First-principles data

cubic Ir (iridium) (space group Fm-3m, cubic), Al-C pair (Al on Ir's site and interstitial C), 108-site supercell, pair separation 2.18 Å, 4 common host neighbors, C coordinated by 5 Ir | DFT-r2SCAN | shortest C-Ir interatomic distance: 1.99 angstrom
orthorhombic IrSi (iridium monosilicide) (space group Pnma, orthorhombic), C trapped at a vacancy of Si, C adjacent to 4 Ir | DFT-r2SCAN | shortest C-Ir interatomic distance: 2.06 angstrom | off-center displacement of C from the vacancy at the nearest ideal Si site: 0.85 angstrom